compound  space group  case  functional  remark  work function [eV]
CmPd3  Pm-3m  (111) surface, 4.7 Å film  PBEsol  not the ground state  4.01
VSnO₄  I4₁md  (110) surface, film thickness 13.9 Å  HSE03  -  6.38
LiRuO3  P21/m  (001) surface, 21.3 Å film  LDA  -  6.17
HfRuPdGa  I-4m2  (100) surface, 8.4 Å film  r²SCAN+rVV10  -  4.25
Ca₂Ni  Pnma  (010) surface, film thickness 3.9 Å  r2SCAN  -  2.89
Ta₅Sn  Cmmm  (010) surface, film thickness 6.8 Å  r²SCAN+SOC  -  5.00
Sc₂GeS  R3̄m  (101̄0) surface, film thickness 5.4 Å  HSE06  -  3.99
PdAl4Si  I41/amd  (110) surface, 4.2 Å film  PBEsol  -  4.49
Nb6Mo5Ru  Immm  (001) surface, 13.5 Å film  PBEsol  -  4.56
AuCuIn  I4/mmm  (001) surface, 6.8 Å film  rMS-RPBEl  doubtful  4.10
Ti5Ru4Zn  P4/mmm  (110) surface, 8.6 Å film  PBEsol  -  4.58
Ni8Sn2Sb  Immm  (001) surface, 16.4 Å film  HSE06  -  4.50